First-principles data

Compound, Space group, Theory, Remark, Mixing energy relative to CdS and ZnS in the P63mc structure [meV per atom]
ordered Zn₀.₅Cd₀.₅S, "Pmc2₁, No. 26", mBEEF, doubtful: it includes the strain energy of another functional's geometry, 14.77